Computed values

WC gives a neutral O interstitial in Rb (Im-3m) (32-atom cell, from the pure elements) (remark: doubtful: it includes the strain energy of another functional's geometry) an E<sub>f</sub> of -2.86 eV. optB88-vdW predicts that the neutral point defect H<sub>i</sub> in hexagonal MoS<sub>2</sub>Te<sub>2</sub>W (P-6m2) (-0.75% biaxial epitaxial strain on (0001) (ordered-phase indexing), 24-atom simulation cell, elemental phases as reference) (remark: doubtful: it includes the strain energy of another functional's geometry) has an E<sub>f</sub> of 0.23 eV. rev-vdW-DF2 gives the neutral point defect Te<sub>Pt</sub> in 1T-PtTe<sub>2</sub> (Te-rich environment, 27 atoms per supercell) (remark: doubtful: it includes the strain energy of another functional's geometry) an E<sub>f</sub> of 1.39 eV. PBEsol gives the neutral point defect V<sub>Ge</sub> in rhombohedral GeSb<sub>2</sub>Se<sub>4</sub> (R3m) (28-atom cell, chemical potentials of the pure elements) (remark: doubtful: it includes the strain energy of another functional's geometry) an E<sub>f</sub> of 1.49 eV. PBE predicts that the neutral point defect H<sub>i</sub> in trigonal NW (P-3m1) (W-rich environment, 36 atoms per supercell) (remark: doubtful: it includes the strain energy of another functional's geometry) has an E<sub>f</sub> of 2.16 eV. SevenNet-0 (machine-learned potential) predicts that a neutral Sc-on-In antisite (site 3 of 3) in Sc4In3N7 (Cm) (42-atom cell, from the pure elements) has an E<sub>f</sub> of -4.39 eV. PBEsol gives the neutral point defect N<sub>i</sub> in C15b Laves phase Cu<sub>4</sub>MgSn (24-atom cell, chemical potentials of the pure elements) an E<sub>f</sub> of 2.05 eV. PBEsol predicts that a neutral W-on-Ti antisite in TiW2CN2 (P-6m2) (24-atom cell, from the pure elements) has an E<sub>f</sub> of 2.22 eV.